Formula, Symmetry, Case, Theory, Remark, E_form [eV]
Ga3AlP2As2, Amm2, "neutral As interstitial, 32-atom cell, from the pure elements", HSE, doubtful: it includes the strain energy of another functional's geometry, 3.66
VSiC2, P3m1, "neutral C vacancy (site 4 of 6), 48-atom cell, from the pure elements", DFT-LDA, doubtful: it includes the strain energy of another functional's geometry, 2.47
RbAg3Te2, P-3m1, "neutral H interstitial, 36-atom cell, from the pure elements", r²SCAN, -, 1.32
tetragonal BaAgO2, "P4/mmm, tetragonal", "neutral Ba-site vacancy, 32-atom supercell, elemental reference states", WC, doubtful: it includes the strain energy of another functional's geometry, 8.32